DFT results

compound & symmetry & system & theory & remark & quadrupolar coupling constant C_Q of ¹¹⁵In [MHz] & site spin magnetisation (Voronoi-cell integration) [electrons] \\
\hline
bixbyite In2O3 & Ia-3 & vacancy of O, charge +1, spin 1/2, about C1 symmetry, nucleus: In with 6 O at 2.17 to 2.28 Å, 3.36 Å from the atom with the most spin & PBEsol on HSE06 geometries & probably depends on the cell's size & 169 & 0.007 \\